Simulation summary

(100) surface of Si₀.₅Ge₀.₅ in the 2×1 reconstruction with one Cl at each end of every dimer, etch step (*Si)2GeCl2 → the surface without it + GeCl2(g) (GeCl2 leaving; once the site has reacted with 1 HCl), at the Ge that starts bonded to Cl at 2.17, Cl at 2.19, Si at 2.41 and Si at 2.43 Å, whose 2.43 Å bond breaks, whose 2.41 Å bond breaks, 1.22 nm² cell by transition-state theory on r²SCAN+rVV10 (remark: this method missed its lab check on barriers; includes the strain of a crowded layer; one random arrangement of the alloy; the products lie above the transition state) => log₁₀ k at 25 °C (barrier crossing, k in s⁻¹) -13.5, log₁₀ k at 250 °C (barrier crossing, k in s⁻¹) -1.8, log₁₀ k at 600 °C (barrier crossing, k in s⁻¹) 4.4
amorphous In-Ga-Zn oxide (In:Ga:Zn = 3:2:1), O atom (neighbours Zn at 1.93 Å (which has 4 O), Zn at 1.96 Å (5 O), Zn at 1.97 Å (4 O), In at 2.08 Å (5 O)), defect-free, quenched sample 3, 1 eV broadening, energy scale calibrated to ZnO's measured peak by r²SCAN with a full core hole (remark: not checked against measurements; a learned potential made the glass) => σ_peak (O K-edge absorption, 1st of 3 peaks) 1.05 Mb, O K-edge absorption cross section at the 2nd of 3 peaks 0.76 Mb, oxygen K-edge X-ray absorption cross section at peak 3 of 3 0.36 Mb
reaction CHC* → CH* + C* on Ru/Si-terminated CsCl-type RuSi(110) precovered with 14.4 Si per nm², 0.97 nm² cell by optB88-vdW//rev-vdW-DF2 (remark: the same calculation in rev-vdW-DF2 missed its lab check on clean surfaces' barriers; the surface itself rearranges; an adsorbed state may be short-lived) => reverse barrier referenced to the products adsorbed separately 3.07 eV
Si vacancy defect near the (001) Si/Si₃N₄ interface, 9.3 Å into the Si from interface 1, at a site bonded to 4 Si by HISS (remark: one site in one model; the defect moves or rebonds away from this site; the carrier is trapped on other atoms nearby; the same calculation in HSE06 missed its lab check) => thermodynamic charge-state transition energy (-1/-2) from the top of the silicon valence band 1.36 eV
TS2 structure for aqueous-phase Si–N scission of SiF₃-NHSi(CH₃)₃ (a molecular model of SiCN) by the HF₂⁻ anion, 3 further explicit waters, etchant at 1 mol/L, associative path; at this point: 2 H transfers by ωB97M-V/SMD//B3LYP-D4 => Si(central)–N(leaving) Wiberg index 0.66, IAO atomic charge at the Si centre 2.02 e, q_IAO(leaving N) -1.08 e
the reaction Co(iPr-amd)2* → Co(CH3CH(CH3)NC(CH2)NCH(CH3)CH3)(iPr-amd)* + H* on Co/Si-terminated CoSi2(110), iPr-amd: N,N'-diisopropylacetamidinate by harmonic transition-state theory on rev-vdW-DF2 (remark: this method missed its lab check on barriers; the barrier may be far too high, as the path may not begin at the reactant's lowest pose) => log10(kf/s⁻¹) at 200 °C 7.1, log10(kf/s⁻¹) at 300 °C 8.0, log10(kf/s⁻¹) at 400 °C 8.5, lg(k_rev/s⁻¹) at 300 °C, site-normalised, unit coverages 5.2, log10 of the fraction of gas-phase collisions with the surface that lead to reaction at 300 °C 0.0
a-In–Ga–Zn–O with cation ratio In:Ga:Zn = 2:3:1, Zn atom (bonded to 5 O; 3.70 Å from the defect) at interstitial H (charge +1; as a hydroxyl; nearest metals Ga at 2.6 Å, Ga at 2.6 Å, In at 2.7 Å, Zn at 2.8 Å and Ga at 2.8 Å) by r2SCAN (remark: not checked against measurements; a learned potential made the glass; includes a lasting rearrangement of the glass; without the cell's charged background, about 0.2 eV higher per unit of positive charge; with the core hole its sign may differ) => initial-state Zn 1s core-level binding energy shift relative to the Zn average in the defect-free film 0.17 eV, Zn 1s binding energy shift without final-state effects, relative to the same atom in the absence of the defect -0.03 eV
bare monoclinic HfO2(-111), band of the C-H stretch of CH3 bonded to Si (one mode per cell) at the reacting site after the step SiMe2(NMe2)2 → SiMe2(NMe2)* + NMe2*, 1.3 nm² cell by rev-vdW-DF2 (remark: the product may have lower forms) => mean bond distance of the stretching bonds 1.104 Å
amorphous ternary oxide containing indium and gallium in a mole ratio of 3 to 1, O atom (neighbours In at 2.06 Å (which has 5 O), In at 2.14 Å (5 O), In at 2.14 Å (5 O)), defect-free, quenched sample 8 by r2SCAN (remark: not checked against measurements; a learned potential made the glass) => initial-state O 1s core-level binding energy shift relative to the O average in the defect-free film -0.27 eV
amorphous ternary oxide containing indium and gallium in a mole ratio of 1 to 5, O atom (bonded to 3 Ga at 1.86 to 1.95 Å) (the higher in coupling of 2 such), defect-free, quenched sample 7 by LAK on r²SCAN geometries (remark: such values missed their lab check; a learned potential made the glass) => ¹⁷O quadrupolar coupling constant C_Q 4.99 MHz
MgZnSe2 (space group P-4m2), H on Se's site, an ordered alloy, with the pure elements as reservoirs by r²SCAN+rVV10 with HSE06 band edges (remark: not checked against measurements) => defect formation energy with EF halfway between the VBM and CBM 2.90 eV, stable charge state q at midgap EF 1 e
α-Al2O3 (space group R-3c), F on O's site next to N on O's site, charge +1, spin 1/2, about C1 symmetry, nucleus: Al with 5 O at 1.87 to 1.99 Å and 1 N at 1.93 Å, 1.93 Å from the atom with the most spin by HSE06 => ²⁷Al CQ -3.49 MHz, EFG asymmetry parameter η 0.70, N↑ − N↓ in the atom's Voronoi cell 0.005 electrons, integrated s spin density inside the atomic PAW sphere -0.002 electrons, p-projected spin magnetization within the atom's PAW sphere -0.001 electrons, Nd↑ − Nd↓ in the atom's PAW sphere 0.002 electrons
pristine (001) facet of C54-type TiSi₂, Cl atom (bonded to Ti of the surface; one of 2 alike) of reacted SiCl2 (split into Si (on Si and Ti) and 2 × Cl (on Ti)), coverage 0.64 per nm² by RPBE ΔSCF on r²SCAN+rVV10 geometries (remark: its lab check passed, but had no case like this; the thin slab distorts; the surface is metastable, as it has a lower form; other products may be lower) => binding energy of the Cl 2p3/2 photoemission line (zero at the Fermi level, calibrated using one measured line) 197.99 eV
CO on hydroxylated m-ZrO₂ (-111) with 2.3 on-top OH, 2.3 bridging OH and 2.3 co-adsorbed H₂O molecules per nm², coverage 0.75 per nm², intact by r²SCAN+rVV10 => length of the shortest adsorbate-to-surface C-Zr bond 2.58 Å, largest change in C–O bond distance upon adsorption -0.002 Å
zirconium disilicide (space group Cmcm, orthorhombic), beryllium dopant on a silicon site, the lowest of the inequivalent sites, rich limits set by the pure elements or spontaneous vacancies, ignoring other compounds by optB86b-vdW on r²SCAN geometries (remark: not checked against measurements) => solution energy of Be under Zr-rich conditions, relative to bulk Be -0.93 eV, solution energy of Be under Si-rich conditions, relative to bulk Be 0.08 eV
the reaction Al(Me-amd)(C2H5)2* → Al(C2H5)2* + Me-amd* on Al-terminated NiAl(100), Me-amd: N,N'-dimethylacetamidinate by rev-vdW-DF2 (remark: this method puts whole depositions too far uphill; a bond is so stretched that an adsorbate may be little more than its pieces) => reaction energy relative to isolated adsorbed species, without coadsorbate interactions 0.10 eV